Compound; Symmetry; System; Functional; Remark; Result
added W atom in a-Mo2C; -; seeded in the largest open-volume sites and relaxed, site-averaged; r2SCAN; a learned potential made the glass; "QTAIM charge of W at the equilibrium position 0.64 e; Bader volume of W at its equilibrium site 14.5 Å3; magnetic moment of W at rest 0 μB; shortest W–X distance (X = any atom), relaxed geometry 2.06 Å"
purple gold (AuAl2); #225; W_Al defect; r2SCAN; -; "q_Bader(W) 0.75 e; W magnetic moment 0 μB; relaxation volume 1.7 Å3; nearest W–Au separation 2.61 Å; nearest W–Al separation 3.00 Å"
bare (111)-oriented rhodium surface; -; W atom (bonded to O and 4 Cl, and to 2 Rh of the surface) of intact adsorbed WOCl4, at a coverage of 1.01/nm²; r2SCAN on r2SCAN+rVV10 geometries; "partly dissociated, with a bond stretched by over 18%; at best metastable, as a reacted form is lower"; "atoms-in-molecules (AIM) charge on W in the ground state 2.06 e; QTAIM charge of W in the presence of the core hole, including the hole's charge 1.63 e; increase in the adsorbate's Bader electron population with the core hole (an overestimate of the charge transfer) 1.18"
hydroxylated rutile SnO2(110) with 4.7 terminal and 4.7 bridging OH per nm²; -; "W atom (in F5W; bonded to 5 F, and to O of the surface) of the adsorbed product of the step O-H* + WF6 → O-WF5* + HF, at a coverage of 0.78/nm²"; r2SCAN on r2SCAN+rVV10 geometries; the product may have lower forms; atoms-in-molecules (AIM) charge on W in the ground state 3.34 e
2H-tungsten diselenide; #194; Vac_Se–Re_W center, 2H polytype, at the measured lattice, charge +1, atom: W with 5 Se at 2.49 to 2.53 Å and 1 Re at 3.07 Å, 2.5 Å from the defect; r2SCAN; -; "QTAIM atomic charge of W in the ground state 0.98 e; change in W Bader charge relative to the perfect crystal -0.10 e"
Ru2Al3; #139; tungsten diffusing by the vacancy mechanism, on the Al sublattice, in a pair with one Al vacancy; r2SCAN; -; "Bader charge on W in the most stable configuration 0.81 e; magnetic moment of W in the lowest-energy state 0 μB; defect relaxation volume in the ground state -3.7 Å3; d_min(W-Ru) in the lowest-energy configuration 2.57 Å; d_min(W-Al) in the lowest-energy configuration 2.91 Å"